| compound | space group | method | energy of formation [eV per atom] |
|---|---|---|---|
| BaZnSbF | P4/nmm, no. 129 | r2SCAN+rVV10 | -2.03 |
| tetragonal sodium tetrathiophosphate | P-421c, no. 114 | PBE | -0.89 |
| CaCo4O5 | P21 | r2SCAN+U | -1.61 |
| Ca-Hg-Tl compound Ca2Hg3Tl3 | Im-3m, no. 229 | r²SCAN | -0.33 |